Calculated properties

crystal, space group, system, method, remark, result
LaBiO2Se, I4mm, -, r2SCAN, -, computed E_g (direct) 1.916 eV
PtAg3, Pm-3m, "uniaxial [001] strain of +2%, laterally clamped", vdW-DF2, -, wavenumber of the lowest-lying optical phonon at the Brillouin zone centre (negative if imaginary) 79.19 cm-1
La2CuAuZn4Ge2, Amm2, -, PBEsol, -, mass density 8.303 g/cm^3; average nearest-neighbor distance 2.594 Å; unit cell dimension a 5.967 Å; unit-cell parameter b 5.968 Å; c 10.62 Å; Au–neighbour distance averaged over the 5 closest atoms 2.567 Å
YNiHgSi2, I-4m2, -, SOGGA, without LO-TO splitting, ω_max(Γ) 490 cm-1